LDA run on Be2TeS (P2/m) finished: calculated bandgap = 2.84 eV
PET-OMAD-S (machine-learned potential) run on Sr2LuWO6 (C2/m) finished: GH = 46.39 GPa, E_Hill = 124.9 GPa, isotropic Poisson ratio (VRH) = 0.346, longitudinal acoustic velocity (polycrystalline average) = 5.052 km s⁻¹, transverse acoustic velocity vT in polycrystalline form = 2.450 km s⁻¹, ΘD (elastic) = 343.9 K
PBEsol+SOC run on Cr-Al compound CrAl₄ (Im3̄m, no. 229) (remark: doubtful: the gap is so narrow that the bands may be crossed or inverted) finished: calculated minimum direct energy gap = 0.184 eV
HSE run on lead cadmium sulfide (Pb₄CdS₅) (I4/m, no. 87) finished: calculated minimum direct energy gap = 1.506 eV, harmonic mean of the directional hole effective masses = 0.344 m_e